DFT results

At the PBE0 level, PbGeF8 (No. 12) (fixed SnGeF8 cell) shows a calculated smallest direct gap of 5.140 eV.

According to PET-MAD-S 1.6 (machine-learned potential), ordered W0.5Mo0.5O3 (No. 99) (external pressure of 3 GPa) has a frequency of the lowest Γ-point optical mode (negative values denote imaginary frequencies) of -175.4 cm-1.

At the HSE06@PBE level, Ga4P3As (Amm2) shows a calculated smallest direct gap of 1.913 eV.

According to DFT-PBE, NiAs-type SnAu (uniaxial strain ε = -2% along [1-100]) has a lattice parameter a of 4.365 Å, a c-axis length of 5.673 Å, a theoretical density of 11.01 g/cm^3, a ⟨dNN⟩ of 2.871 Å, a shortest Sn nearest-neighbour distance of 2.906 Å and a d_max from Sn to its first coordination shell of 2.914 Å. Measurements on unstrained SnAu (P63/mmc) find a density of 11.833 g/cm³ (287.8 K, specific gravity of alloy at this composition). Measurements on unstrained SnAu (hP4, P63/mmc) find a = 4.322, c = 5.523 Å.